When an Pb atom inserted into amorphous Al₂O₃ (charge q = +2, average of all cells) is calculated with r2SCAN (remark: a learned potential made the glass), the Bader charge of Pb (at the start of migration) is 1.38 e, the net spin moment (at the start of migration) is 0 μB, the distance from Pb to its nearest atom (at the start of migration) is 2.25 Å and the strain energy of the glass (at the start of migration) is 2.57 eV. When the gas-phase DI process e⁻ + NiO(OH) → 2e⁻ + NiO⁺ + OH is calculated with ωB97M-V//ωB97X-D3(BJ) (remark: not checked against measurements), the thermochemical threshold energy at 0 K is 12.57 eV. When Mg-doped InGaZnO₄ (R3m, 6.25% of Zn sites, 7.7×10²⁰ cm⁻³) (Ga/Zn layer-ordered crystal, periodic neutral dopants, pristine r2SCAN cell, no SOC) is calculated with r2SCAN (remark: not checked against measurements), the number of free carriers per dopant in the host's bands is 0.00. When CH3CH(CH3)O adsorbed on Ni(111) is calculated with r2SCAN+rVV10//rev-vdW-DF2 (remark: the same calculation in rev-vdW-DF2 missed its lab check), the formation energy (against CH4(g), H2O(g) and H2(g)) is 1.14 eV. We ran HSE06 ΔSCF on r2SCAN geometries on a Zn atom (neighbours O at 1.94, 1.98 and 2.01 Å; H at 1.64 Å; nearest metal Zn at 2.90 Å; 1.64 Å from the defect) at an O vacancy holding one H (charge +1; as H on metal; the missing O was bonded to 2 In and 1 Zn; nearest metals Zn at 1.8 Å, In at 2.1 Å, Zn at 2.7 Å, In at 2.7 Å and Zn at 2.9 Å) in amorphous ternary oxide containing indium and zinc in a mole ratio of 1 to 3 (remark: not checked against measurements; a learned potential made the glass; includes a lasting rearrangement of the glass; without the cell's charged background, about 0.2 eV higher per unit of positive charge) and found that its core-level Zn 2p binding-energy shift (relative to its element's mean in the defect-free film) is 0.16 eV. We ran DD-PBE0 on HSE06 geometries on a C dopant on a N site adjacent to a C dopant on a N site in beta-Si₃N₄ (charge -1, spin 1/2, on the N site with 3 Si at a mean 1.73 Å and the N site with 3 Si at a mean 1.73 Å, about C3h symmetry, nucleus: Si with 4 N at 1.73 to 1.74 Å, 4.35 Å from the atom with the most spin, mean of 6 alike) (remark: this charge is never the stable one; the isotropic part lacks core polarization) and found that its isotropic ²⁹Si hyperfine coupling a is -1.09 MHz and its axial ²⁹Si hyperfine coupling b (A∥ = a + 2b) is -0.17 MHz. When (CH₃)₃CNH₂ on Ir(111) is calculated with rev-vdW-DF2 (remark: this method missed its lab check on binding energies), the harmonic free energy of adsorption at 10 Pa (200 °C) is -0.22 eV, the harmonic free energy of adsorption at 10 Pa (300 °C) is 0.05 eV and the harmonic free energy of adsorption at 10 Pa (400 °C) is 0.32 eV. When Mg-substituted tetragonal MoSi₂(112) (Si-terminated, one Si → Mg, site depth 4.4 Å) is calculated with r2SCAN+rVV10 on rescaled rev-vdW-DF2 geometries (remark: the same calculation in rev-vdW-DF2 missed its lab check on pure metals), the substitution energy (Mg taken from solid Mg, Si returned to solid Si) is 1.44 eV. We ran RPBE on CO/Al(111), clean surface (adsorbed as the whole molecule, 0.91 per square nanometre) (remark: the same calculation in r2SCAN+rVV10 missed its lab check) and found that its adsorption energy (negative if bound) is -0.23 eV. When the aqueous conversion of [Ni(C2H8N2)(OH)(H2O)3]⁺ (octahedral, triplet, ligand bound by 2 amine N) to [Ni(C2H8N2)(OH)(H2O)2]⁺ (square pyramidal, triplet, ligand bound by 2 amine N) (balanced by liquid water; ligand, in any protonation state: ethylenediamine) is calculated with ωB97M-V/SMD//B3LYP-D4 with no outer waters (remark: not checked against measurements), the standard Gibbs energy change at 25 °C is 4.7 kJ/mol. We ran transition-state theory on r2SCAN+rVV10 on the reaction [C2H5S]* + Hf(NMe2)4 → NMe2* + [C2H5S]Hf(NMe2)3 (Hf(NMe2)4 = tetrakis(dimethylamido)hafnium) at a full inhibitor layer of ethanethiol (bound by EtSH + OH* → C2H5S* + H2O; 3.3 per nm²) on amorphous HfO2 with 6.7 OH per nm² (1.19 nm² cell, gas at 10 Pa) (remark: not checked against measurements; from a constrained structure, not a true saddle; in the adsorbed product the ligand only bridges to the surface; one patch of a glass that a learned potential made; the products lie above the transition state; with estimated vibrations) and found that its log10 of the net rate per site in s⁻¹, ignoring competing reactions (150 °C) is -8.3, its log10 of the net rate per site in s⁻¹, ignoring competing reactions (250 °C) is -8.2 and its log10 of the net rate per site in s⁻¹, ignoring competing reactions (350 °C) is -8.1. We ran PBEsol on HSE06 geometries on a substitutional Au dopant adjacent to a substitutional Al dopant in Si (charge -1, spin 1/2, about Cs symmetry, nucleus: Si with 4 Si at 2.36 Å, 3.82 Å from the atom with the most spin, mean of 2 alike) and found that its net spin on the atom (in its Voronoi cell) is 0.031 electrons. When randomly placed Al atoms on Sc sites in Al3Sc (Pm-3m) (5.8 per 100 lattice sites, or 23% of the Sc sites) is calculated with PBEsol, the root-mean-square displacement of the atoms from their lattice sites is 0.04 Å and the largest principal strain against the perfect crystal at equal volume (in any cell, uncertain by up to 2 points) is 0.1 %. We ran r2SCAN+rVV10 on a shorted capacitor of wurtzite AlN (0001) between Ru(0001) electrodes (8 cation planes thick, hcp Ru strained to fit the film, abrupt single-domain model, planes counted from the interface that the polarization points away from) (remark: not checked against measurements) and found that its out-of-plane polar cation-anion offset in cation plane 7 is 0.59 Å and its out-of-plane polar cation-anion offset in cation plane 8 is 0.63 Å. When tetragonal (P42/nmc) HfO2 with Zr on 50% of the cation sites, with the dopants filling adjacent cation planes in turn, normal to the polar phase's b axis (stress-free, Hf16Zr16O64 cell) is calculated with r2SCAN+rVV10, the density is 8.330 g/cm³ and the effective polar phonon frequency is 178 cm-1. When one copper atom on an unsupported 1T-ZrS₂ monolayer with two sulfur vacancies, one on each side, at the closest possible distance (as adsorbed) is calculated with r2SCAN+rVV10, the Bader charge of Cu is -0.35 e, the Hirshfeld moment of Cu is 0.01 μB, the net spin moment is 1 μB, the shortest Cu-S distance is 2.26 Å and the shortest Cu-Zr distance is 2.62 Å.